DFT results

r2SCAN ΔSCF on r2SCAN+rVV10 geometries run on bare Ge(100), with buckled dimers (p(2×2)), surface Ge atom (bonded to 3 Ge, and to Mg of the adsorbate; 0.3 Å below the adsorbate-free surface's top heavy atom) beside intact adsorbed MgCp2, coverage 0.78 per nm² (remark: its lab check passed, but had no case like this; partly dissociated, with a bond stretched by over 18%; a 3p hole stands in for the 3d one) finished: core-level Ge 3d5/2 binding energy (from the vacuum level of the adsorbate-free surface, calibrated to one measured line) = 33.35 eV, core-level Ge 3d5/2 binding-energy shift (relative to the substrate's own line) = -0.45 eV, initial-state part of the Ge 3d5/2 shift (relative to the substrate's own line) = -0.50 eV, final-state (screening) part of the Ge 3d5/2 shift (relative to the substrate's own line) = 0.05 eV
r2SCAN ΔSCF on r2SCAN+rVV10 geometries run on bare Si0.5Ge0.5(100) slab with surface dimers buckled in a p(2 × 2) pattern, surface Ge atom (bonded to 2 Ge, and to O of the adsorbate; 0.1 Å above the adsorbate-free surface's top heavy atom) beside reacted H2O2 (split into OH (on Ge and Si) and OH (on Si)), coverage 0.82 per nm² (remark: one random arrangement of the alloy; a 3p hole stands in for the 3d one; other products may be lower) finished: core-level Ge 3d5/2 binding energy (from the vacuum level of the adsorbate-free surface, calibrated to one measured line) = 34.53 eV, core-level Ge 3d5/2 binding-energy shift (relative to the substrate's own line) = 0.62 eV, initial-state part of the Ge 3d5/2 shift (relative to the substrate's own line) = 0.38 eV, final-state (screening) part of the Ge 3d5/2 shift (relative to the substrate's own line) = 0.24 eV